1. Sn2(PO4)Cl (Ama2), holes: HSE06+SOC Seebeck coefficient at 900 K and a carrier concentration of 1e+18 cm⁻³ 676 μV/K, Seebeck coefficient at 900 K and a carrier concentration of 1e+19 cm⁻³ 478 μV/K, Seebeck coefficient at 900 K and a carrier concentration of 1e+20 cm⁻³ 289 μV/K, Seebeck coefficient at 900 K and a carrier concentration of 1e+21 cm⁻³ 126 μV/K
2. orthorhombic MgMoO₄ (magnesium molybdate) (Cmcm), p-type conduction: HSE06+SOC Seebeck coefficient at 900 K and a carrier concentration of 1e+18 cm⁻³ 732 μV/K, Seebeck coefficient at 900 K and a carrier concentration of 1e+19 cm⁻³ 534 μV/K, Seebeck coefficient at 900 K and a carrier concentration of 1e+20 cm⁻³ 338 μV/K, Seebeck coefficient at 900 K and a carrier concentration of 1e+21 cm⁻³ 161 μV/K